Calculated properties

PBEsol gives hexagonal ordered TaSe0.5S0.5 (P-6m2) a lowest zone-centre optic mode frequency (negative when imaginary) of 104.1 1/cm.
r2SCAN gives hcp nickel (P63/mmc) (remark: doubtful) a mean carrier speed at the Fermi energy of 2.598 10⁵ m/s.
SCAN gives tetragonal Ni2PdPt (I4/mmm) (in the CoPdNi2 lattice) a magnetic moment per atom of 0.59 μ_B/atom.
PBE predicts that Al4B3P7 (Cm) (+0.5% biaxial strain in the (001) plane) has a longest Al–neighbour distance in the first coordination sphere of 2.419 Å and a strain along the (001) plane normal of -0.233 %.
TPSS gives rhombohedral ordered PdGe0.25Si0.75 (R3) an electronic density of states near the Fermi level (within about 0.2 eV) of 0.302 states/eV per atom.
PBEsol gives ZrCuPb2 (P4/nmm) (+3.6% biaxial strain in the (001) plane) a strain along the (001) plane normal of -3.703 %.
r2SCAN predicts that orthorhombic W2Ta2HfC5 (Imm2) (-1.2% uniaxial deformation along [010]) has a longest W–neighbour distance in the first coordination sphere of 2.222 Å and a mean transverse normal strain of 0.237 %.
r2SCAN predicts that orthorhombic GaZn3Ni3As (Amm2) (in the Ni3Zn3GaSb lattice) has an electronic density of states near the Fermi level (within about 0.2 eV) of 0.468 states/eV per atom.
revPBE predicts that monoclinic In4AuAg3N4I4 (C2) has a calculated bandgap of 0.00 eV.
PBE gives Ge3Si3N8 (Cc) (+1.5% biaxial strain in the (001) plane) (remark: doubtful) a hole effective mass mh* harmonically averaged over directions of 1.439 m_e.
PBE+D3(BJ) predicts that AgCuF4 (P21/c) has a shortest F–neighbor distance in the first coordination shell of 1.861 Å.
MACE-MPA-0 (machine-learned potential) predicts that TaNbC2 (P4/mmm) has a lowest zone-centre optic mode frequency (negative when imaginary) of 139.9 1/cm.
PBE+U gives orthorhombic Al8Rh3Gd3 (Immm) a magnetic moment per atom of 1.56 μ_B/atom.
PET-OMat-S (machine-learned potential) predicts that cubic SiC7 (P-43m) (remark: without LO-TO splitting) has a top zone-centre optical mode of 1195 1/cm.
PBE predicts that a sheet of MoS2 (+1.5% uniaxial strain along a shortest lattice vector) (remark: without LO-TO splitting) has a top zone-centre optical mode of 456 1/cm.
PBEsol predicts that tetragonal VTaS8 (P422) (remark: doubtful: it includes the strain energy of another functional's geometry) has a heat of formation of -0.60 eV per atom.